Simulation summary

| Crystal | Space group | Case | Theory | Remark | Result |
|---|---|---|---|---|---|
| lattice diffusion of Ti in fcc Ir | - | - | r2SCAN | this method missed its lab check | E(substitutional Ti) − E(most stable Ti state there) 0.00 eV; energy of the Ti_Ir–v_Ir pair above the most favourable Ti configuration there 1.58 eV |
| a-InGaO (In:Ga = 2:1) | - | In atom (bonded to 6 O; 2.55 Å from the defect) at interstitial H (charge +1; as a hydroxyl; nearest metals In at 2.5 Å, In at 2.6 Å, In at 2.8 Å, Ga at 2.8 Å and In at 3.1 Å) | r2SCAN | not checked against measurements; a learned potential made the glass; without the cell's charged background, about 0.2 eV higher per unit of positive charge; with the core hole its sign may differ | In 1s binding energy shift without final-state effects, relative to the In average in the defect-free film -0.10 eV; initial-state contribution to the In 1s binding energy shift, referenced to the same atom with no defect present 0.12 eV |
| aqueous reaction of water with the GeO2 model cluster Ge(OH)3-OGe(OH)3 that breaks the Ge–O bond | - | 6 additional explicit water molecules, pure water, associative pathway, not the lowest one found | LC-ωPBE-D3(BJ)/SMD//B3LYP-D4 | this method missed its lab check | effective activation Gibbs energy at 25 °C (maximum rise above the lowest preceding minimum, reactants included) 40.9 kJ mol⁻¹ |
| ligand redistribution InHF2(g) + SiH4(g) → InH2F(g) + SiH3F(g) | - | - | PW6B95-D3(BJ)//ωB97X-D3(BJ) | not checked against measurements | 298 K reaction enthalpy -68.2 kJ mol⁻¹ |
| fluorinated w-ZnO(10-10), 11.9 F nm⁻² | - | surface F atom (bonded to Zr of the adsorbate; 0.1 Å below the adsorbate-free surface's top heavy atom; one of 2 alike) beside reacted ZrCl4 (split into Cl3F2Zr (with F2 from the slab, on O and Zn) and Cl (on Zn)), surface coverage 0.75 nm⁻² | PBEsol ΔSCF on r2SCAN+rVV10 geometries | its lab check passed, but had no case like this; the surface is metastable, as it has a lower form; other products may be lower | F 1s BE (vs. E_vac of the adsorbate-free surface, one-point calibration to experiment) 691.07 eV |
| TiN(111)/o-Hf0.5Zr0.5O2/TiN(111) heterostructure with extra O at an areal density of 5.6 nm⁻² | - | O atom (bonded to 1 Hf at 2.07 Å and 3 Ti at 2.09 to 2.34 Å; 2.9 Å from the defect's centre; 1.3 Å outside the electrode's outer plane that the polarization points towards) at Cl on N's site (0.9 Å into the electrode from the electrode's outer plane that the polarization points towards) in a stack | PBEsol ΔSCF on r2SCAN geometries | atoms' shifts narrowly missed their lab check; one small model of the interface; the oxide has a head-to-head domain wall | O 1s chemical shift relative to the same atom in the absence of the defect -0.20 eV; initial-state O 1s binding energy shift relative to the same atom in the defect-free structure -0.14 eV; final-state contribution to the O 1s core-level shift relative to the same atom without the defect -0.06 eV |
| zinc blende AlN co-doped with 4.17% B and 4.17% La on the cation sites | - | zero stress, one Al44B2La2N48 special quasirandom structure (SQS) | r2SCAN+rVV10 | not checked against measurements | lattice parameter a 4.385 Å |
| I adsorbed on clean Au(100), coverage 11.9 nm⁻² | - | removal of one surface atom as AuI(g), surface unit cell of 1.34 nm² | r2SCAN+rVV10 | not checked against measurements; a lower structure may exist; a rebuilt layer, which a real surface needn't reach; an upper bound | lowest removal energy found among the sites, with any ligands supplied by the surface 2.73 eV |
| (001) facet of monoclinic HfO2 hydroxylated to 7.6 bridging OH sites per nm² | - | band of the O-H stretch of weakly hydrogen-bonded OH bonded to two Hf (one mode per cell) at the reacting site after the step O-H* + MoO2Cl2 → O-MoO2Cl* + HCl, 1.1 nm² supercell | PBEsol | not checked against measurements; the product may have lower forms; rough, from few k-points | per-cell infrared absorption intensity summed over x and y in the surface plane 290 km/mol |
| bulk ZnTe (F-43m) in which N substitutes for 6.25% of the Te (N_N = 1.1×10²¹ cm⁻³) | - | periodic doping, neutral charge state, lattice vectors held at pristine r2SCAN+rVV10 values, SOC off | TASK on r2SCAN geometries | not checked against measurements | EV − EF 0.211 eV; conduction band minimum relative to the Fermi level 2.199 eV |
| α-quartz SiO2 | - | P_Si–P_Si complex, spin magnetic moments of 0 and 1 μB in charge states +2 and +1, respectively | HSE06 | one charge is never the lowest (negative U); the pair isn't bound at some charges; one vibration describes it poorly; such barriers missed their lab check, and real ones can be far lower | classical hole capture barrier at charge +1 from the configuration coordinate diagram 0.12 eV |
| Os | P63/mmc, hexagonal | Y diffusion by exchange with a vacancy, substitutional on the Os site, paired with V_Os | PBEsol on r2SCAN geometries | the same calculation in r2SCAN missed its lab check on differences between solutes | intrinsic diffusion activation energy (equilibrium vacancies) 5.66 eV; diffusion activation energy at constant vacancy concentration 2.18 eV |
| polar orthorhombic (Pca21) HfO2 with Sc on 6.25% of the cation sites and Mo on 3.12% of the cation sites | - | zero stress, single Hf29Sc2MoO64 SQS, single domain, axis 1 ∥ long axis, axis 3 ∥ P (fluorite reference) | PBEsol | not checked against measurements | elastic stiffness C44 88 GPa; elastic stiffness C55 86 GPa; elastic stiffness C66 127 GPa |
| a-InZnO (In:Zn = 1:5) | - | O atom (bonded to 2 In and 3 Zn; 3.71 Å from the defect) at an O vacancy holding two H (charge +2; as one H on metal and a hydroxyl; the missing O was bonded to 2 In and 2 Zn; nearest metals Zn at 1.8 Å, In at 2.4 Å, In at 2.4 Å, Zn at 2.8 Å and Zn at 3.6 Å) | LAK on r2SCAN geometries | such values missed their lab check; a learned potential made the glass | ¹⁷O quadrupole coupling C_Q (eQV_zz/h) -1.30 MHz |
| short-circuited TaN(111)/Pca2_1-Hf0.5Zr0.5O2(001)/TaN(111) heterostructure with each electrode terminated by its Ta plane | - | 8 cation planes thick, ordered alloy, rock-salt TaN strained to fit the film, abrupt single-domain model, polarization counted from cubic fluorite, with 1/2 O added for each outermost cation at its top interface | PBEsol on r2SCAN+rVV10 geometries | not checked against measurements; an electrode reconstructed; such voltages were far off in lab checks, mostly with the wrong sign | built-in voltage (ΦBn,top − ΦBn,bottom)/q at D = 0 -0.39 V |
| substrate-free graphene | - | one impact of a neutral 25 eV Ar atom, normal incidence, impact parameters 0.76 and 0.86 Å to two top-layer C atoms, slab at 0 K, depth measured from the topmost host atom, positive inward | r2SCAN molecular dynamics | one trajectory, not a mean | E_kin of the projectile at 74.2 fs 1.21 eV; E_kin of the projectile at 99.3 fs 1.32 eV |
| zinc-blende SiGe | - | Mn_Si defect, an ordered alloy, charge -1, spin 2, about Cs symmetry, nucleus: Ge with 3 Si at 2.37 to 2.39 Å and 1 Mn at 2.52 Å, 2.52 Å from the atom with the most spin | HSE06 | may be spin-contaminated; the isotropic part lacks core polarization | ⁷³Ge hyperfine principal value A1 (ordered by increasing magnitude) 11.6 MHz; intermediate-magnitude principal value of the ⁷³Ge hyperfine tensor 11.7 MHz; largest-magnitude principal value of the ⁷³Ge hyperfine tensor 22.0 MHz |
| non-crystalline In–Ga–Zn oxide with [In]:[Ga]:[Zn] = 3:1:1 | - | Zn atom (bonded to 4 O; 3.52 Å from the defect) at an O vacancy (charge 0; the missing O was bonded to 4 In; nearest metals In at 1.9 Å, In at 2.3 Å, In at 2.6 Å, In at 2.6 Å and In at 2.8 Å) | HSE06 on r2SCAN geometries | such values missed their lab check; a learned potential made the glass; it may ionize in a larger cell; the sign means little, as η is near 1 | zinc-67 quadrupolar coupling C_Q 14.3 MHz |
| the aqueous cleavage of the Si-O bond of Si(NH2)(OH)2-OSiH3 (a cluster model of silicon oxynitride) by OH⁻ with N(CH3)4⁺ | - | 3 further explicit waters, etchant at 1 mol/L, its parts already together, associative path | B3LYP-D4/C-PCM | this method missed its lab check | Gibbs energy change at 25 °C on going from the structure at the foot of the ωB97M-V barrier to the one at its top 65.2 kJ mol⁻¹ |
| hydroxylated monoclinic ZrO2(-111), with 4.5 bridging OH per nm² | - | reaction O-AlEt2* + H2O → O-AlEt(OH)* + C2H6 (co-reactant's ligand exchange; following O-H* + AlEt3 → O-AlEt2* + C2H6; the grafted Al is bonded to two O of the surface), 1.33 nm² cell | transition-state theory on HSE06-D3(BJ)//r2SCAN+rVV10 | r2SCAN+rVV10 missed its lab check on barriers; a higher saddle may lie on the way; a lower path may exist; the barrier may be largely the molecule's release from another site | decadic logarithm of the rate of passage over the barrier (s⁻¹ per empty site) starting from gas at 1 Torr and 400 °C -1.1; lg(k/s⁻¹) for passage over the barrier from the adsorbed state at 100 °C -10.1; lg(k/s⁻¹) for passage over the barrier from the adsorbed state at 200 °C -5.3; lg(k/s⁻¹) for passage over the barrier from the adsorbed state at 300 °C -2.2; lg(k/s⁻¹) for passage over the barrier from the adsorbed state at 400 °C 0.0 |
| non-crystalline In–Ga–Zn oxide with [In]:[Ga]:[Zn] = 10:1:1 | - | O atom (bonded to 3 In and 1 Zn; 3.42 Å from the defect) at an O vacancy holding one H (charge -1; as H on metal; the missing O was bonded to 4 In; nearest metals In at 1.7 Å, In at 1.9 Å, In at 2.6 Å, In at 2.6 Å and In at 4.0 Å) | HSE06 on r2SCAN geometries | such values missed their lab check; a learned potential made the glass; it may ionize in a larger cell; metals trap two of the electrons, and in HSE06 such forms are almost never as stable as charge +1 | ¹⁷O quadrupole coupling C_Q (eQV_zz/h) 3.06 MHz |
| non-crystalline In–Ga–Zn oxide with [In]:[Ga]:[Zn] = 1:2:1 | - | Ga atom (bonded to 4 O at 1.84 to 1.98 Å), pristine structure from quench run 5 | r2SCAN | such values missed their lab check; a learned potential made the glass | gallium-71 quadrupolar coupling C_Q 23.7 MHz; quadrupolar asymmetry parameter ηQ 0.24 |
| reaction AlH3(N(CH3)3)* → AlH3* + N(CH3)3* on Al-terminated γ-TiAl(110) precovered with 7.3 Br per nm² | - | 1.37 nm² surface supercell | harmonic transition-state theory on rev-vdW-DF2 | this method missed its lab check on clean surfaces' barriers; the surface itself rearranges; the layer rearranges into a lower form than its reference; an adsorbed state may be short-lived; it may split as it lands; the layer has a lower arrangement that the search missed; the barrier may be too high, as the path starts above the reactants' lowest state; the saddle has no imaginary mode on a rigid slab; counts from the reactant's rearranged layer; the top may be too high, as its layer is in a higher form than the reactant's; may include a further rebuilding of the surface; may be too fast, as any rise to the separated fragments isn't counted | base-10 logarithm of the forward reaction rate constant in s⁻¹ at 200 °C 2.3; base-10 logarithm of the forward reaction rate constant in s⁻¹ at 300 °C 4.2; base-10 logarithm of the forward reaction rate constant in s⁻¹ at 400 °C 5.5 |
| Mg1 O1 | - | V_Mg–Ti_Mg complex, most stable configuration of each charge state | DD-r2SCAN | the supercell may bias an open shell's anisotropy; not checked against measurements | (dE_f/dε_∥)_min over orientations, (001) biaxial strain, tension positive, q = -1, EF = E_VBM -75 meV/%; max. slope of formation energy vs. (001) biaxial tensile strain across orientational variants of the defect, q = -1, EF = VBM -31 meV/%; strain derivative of the defect formation energy for uniaxial stress along [110] (tensile strain positive), charge state -1, EF at the VBM, minimum over defect orientations -35 meV/%; max. dE_f/dε over orientations (uniaxial stress ∥ [110], tensile ε > 0, q = -1, EF = E_VBM) -11 meV/% |